NpSe2I12 [R-3m] by r²SCAN+rVV10 -> electric field gradient (EFG) V_zz at selenium nuclei -19.5 ×10²¹ V/m², EFG asymmetry parameter η at the Se site 0.00
Pd9Si2Sb [P4/mmm] by DFT (r2SCAN) -> electric field gradient (EFG) V_zz at silicon nuclei -0.31 ×10²¹ V/m², EFG asymmetry parameter η at the Si site 0.00, electric field gradient (EFG) V_zz at antimony nuclei 4.89 ×10²¹ V/m², EFG asymmetry parameter η at the Sb site 0.00, magnitude of e²qQ/h at the Sb site 64.2 MHz, highest pure quadrupole resonance frequency of antimony 19.3 MHz
CaRhGe [P4/nmm] by DFT (r2SCAN) -> electric field gradient (EFG) V_zz at calcium nuclei -0.79 ×10²¹ V/m², EFG asymmetry parameter η at the Ca site 0.00, magnitude of e²qQ/h at the Ca site 0.778 MHz, highest pure quadrupole resonance frequency of calcium 0.167 MHz, electric field gradient (EFG) V_zz at rhodium nuclei 0.57 ×10²¹ V/m², EFG asymmetry parameter η at the Rh site 0.00
MnTa3S6 [P6_322] by DFT (r2SCAN) -> electric field gradient (EFG) V_zz at manganese nuclei -2.97 ×10²¹ V/m², EFG asymmetry parameter η at the Mn site 0.00, magnitude of e²qQ/h at the Mn site 23.7 MHz, highest pure quadrupole resonance frequency of manganese 7.11 MHz, electric field gradient (EFG) V_zz at sulfur nuclei 2.79 ×10²¹ V/m², EFG asymmetry parameter η at the S site 0.60
Rh3PdAl4 [P4/mmm] by DFT (r2SCAN) -> electric field gradient (EFG) V_zz at palladium nuclei 0.68 ×10²¹ V/m², EFG asymmetry parameter η at the Pd site 0.00, magnitude of e²qQ/h at the Pd site 10.9 MHz, highest pure quadrupole resonance frequency of palladium 3.26 MHz
Mg2MnHfO6 [R3] by r²SCAN+U -> electric field gradient (EFG) V_zz at manganese nuclei -0.031 ×10²¹ V/m², EFG asymmetry parameter η at the Mn site 0.00, magnitude of e²qQ/h at the Mn site 0.250 MHz, highest pure quadrupole resonance frequency of manganese 0.075 MHz, electric field gradient (EFG) V_zz at hafnium nuclei 5.38 ×10²¹ V/m², EFG asymmetry parameter η at the Hf site 0.00
NiCm6Si2S14 [P3] by DFT (r2SCAN) -> electric field gradient (EFG) V_zz at nickel nuclei 0.72 ×10²¹ V/m², EFG asymmetry parameter η at the Ni site 0.00, magnitude of e²qQ/h at the Ni site 2.83 MHz, highest pure quadrupole resonance frequency of nickel 1.41 MHz
Ag2Te [P-3m1] by r²SCAN+rVV10 -> electric field gradient (EFG) V_zz at tellurium nuclei 9.74 ×10²¹ V/m², EFG asymmetry parameter η at the Te site 0.01
Ni4Zn5 [I4/mmm] by DFT (r2SCAN) -> electric field gradient (EFG) V_zz at nickel nuclei 1.06 ×10²¹ V/m², EFG asymmetry parameter η at the Ni site 0.75, magnitude of e²qQ/h at the Ni site 4.17 MHz, highest pure quadrupole resonance frequency of nickel 2.27 MHz
Zr4InN2 [Cmcm] by DFT (r2SCAN) -> electric field gradient (EFG) V_zz at indium nuclei 9.21 ×10²¹ V/m², EFG asymmetry parameter η at the In site 0.03, magnitude of e²qQ/h at the In site 172 MHz, highest pure quadrupole resonance frequency of indium 28.6 MHz, electric field gradient (EFG) V_zz at nitrogen nuclei -0.91 ×10²¹ V/m², EFG asymmetry parameter η at the N site 0.81
Zn8Ga [I4/mmm] by DFT (r2SCAN) -> electric field gradient (EFG) V_zz at gallium nuclei -0.67 ×10²¹ V/m², EFG asymmetry parameter η at the Ga site 0.00, magnitude of e²qQ/h at the Ga site 2.79 MHz, highest pure quadrupole resonance frequency of gallium 1.39 MHz
Ti2PdCu [P4/mmm] by DFT (r2SCAN) -> electric field gradient (EFG) V_zz at titanium nuclei 0.41 ×10²¹ V/m², EFG asymmetry parameter η at the Ti site 0.01, magnitude of e²qQ/h at the Ti site 2.48 MHz, highest pure quadrupole resonance frequency of titanium 0.531 MHz, electric field gradient (EFG) V_zz at palladium nuclei -3.64 ×10²¹ V/m², EFG asymmetry parameter η at the Pd site 0.00